Simulation summary

1. β-FeTiH [Pmma]: r2SCAN bulk modulus B 135 GPa
2. HfUGd₂N₄ [R3m]: r2SCAN bulk modulus B 192 GPa
3. Ru₅BaP₃ [Cmcm]: PBE bulk modulus B 173 GPa
4. GdBa₂Cl₇ [P2₁/c]: r²SCAN+rVV10 bulk modulus B 36 GPa
5. cubic Sn₃Y: r2SCAN bulk modulus B 63 GPa
6. Be₂Co₂Gd [I4/mmm]: r2SCAN bulk modulus B 103 GPa
7. NiAs-type TiAs [P63/mmc]: r2SCAN bulk modulus B 125 GPa
8. Ti2AlB6 [P6/mmm]: PBE bulk modulus B 235 GPa